Calculated properties

We ran r2SCAN+U on Li4CoIrO6 (space group No. 5) and found that its mean electron effective mass is 17.00 m_e.
When FeAl2Se4 (space group No. 82) is calculated with r²SCAN, the mean electron effective mass is 5.10 m_e.
When Sr3CaBi2 (space group No. 72) is calculated with r2SCAN+rVV10, the mean electron effective mass is 0.67 m_e.
We ran r²SCAN on Am(OH)2Cl (space group No. 11) and found that its mean electron effective mass is 31.00 m_e.
When Rb2K2BeAs2 (space group No. 166) is calculated with r2SCAN+rVV10, the mean electron effective mass is 0.29 m_e.
We ran r2SCAN+rVV10 on C10H8N2O3S (space group No. 2) and found that its mean electron effective mass is 3.10 m_e.
We ran r²SCAN on NaCl-type holmium(III) nitride and found that its mean electron effective mass is 0.19 m_e.
When Ca2GdTaO6 (space group No. 7) is calculated with r²SCAN, the mean electron effective mass is 5.60 m_e.
When BaGa2PaBr8 (space group P2/m) is calculated with r2SCAN+rVV10, the mean electron effective mass is 8.80 m_e.
We ran r2SCAN+rVV10 on Ba4ZrSe6 (space group No. 167) and found that its mean electron effective mass is 1.60 m_e.
We ran r²SCAN on KZrS2F (space group No. 11) and found that its mean electron effective mass is 0.99 m_e.
When Nb3SI6Br (space group No. 156) is calculated with r2SCAN+rVV10, the mean electron effective mass is 1.40 m_e.
When Tl2SrO4 (space group Pnma) is calculated with r²SCAN, the mean electron effective mass is 0.19 m_e.
We ran r2SCAN+U on MnO(SO4) (space group No. 2) and found that its mean electron effective mass is 1.00 m_e.
When Ba3HfS5 (space group No. 140) is calculated with r2SCAN+rVV10, the mean electron effective mass is 1.40 m_e.
We ran r2SCAN+rVV10 on As5Te7I (space group No. 8) and found that its mean electron effective mass is 0.22 m_e.
When Ti17O24N6 (space group No. 5) is calculated with r2SCAN+U, the mean electron effective mass is 11.00 m_e.
We ran r²SCAN on FrSrAsO4 (space group P21/m) and found that its mean electron effective mass is 0.42 m_e.
When Ra2PBr (space group No. 166) is calculated with r2SCAN+rVV10, the mean electron effective mass is 0.48 m_e.
We ran r2SCAN+rVV10 on C16H12CoO6 (space group No. 14) and found that its mean electron effective mass is 2.30 m_e.
We ran r2SCAN+rVV10 on SbOF3 (space group No. 74) and found that its mean electron effective mass is 0.56 m_e.
When Cu2ZnSnTe2Se2 (space group No. 5) is calculated with HSE06 + SOC, the mean electron effective mass is 0.12 m_e.
We ran r²SCAN on wurtzite AlN (space group P63mc) and found that its mean electron effective mass is 0.32 m_e.
We ran r2SCAN+U+rVV10 on KTl2VCl5 (space group No. 71) and found that its mean electron effective mass is 1.90 m_e.
We ran r²SCAN on AlSnTaO6 (space group P-31c) and found that its mean electron effective mass is 0.71 m_e.
When Co3MnSe4 (space group P-43m) is calculated with r²SCAN, the mean electron effective mass is 1.40 m_e.
We ran r2SCAN+U on MnAs2O6 (space group P-31m) and found that its mean electron effective mass is 0.38 m_e.
We ran r2SCAN+U on vanadium(III) metaphosphate (space group No. 19) and found that its mean electron effective mass is 23.00 m_e.
When C24H28Co2 (space group No. 2) is calculated with r2SCAN+rVV10, the mean electron effective mass is 10.00 m_e.
When niobium(V) oxynitride (space group No. 12) is calculated with r²SCAN, the mean electron effective mass is 1.10 m_e.
When Al2SbP (space group No. 115) is calculated with r2SCAN+rVV10, the mean electron effective mass is 0.28 m_e.
We ran r2SCAN+U+rVV10 on PbCdMnCl6 (space group No. 163) and found that its mean electron effective mass is 1.10 m_e.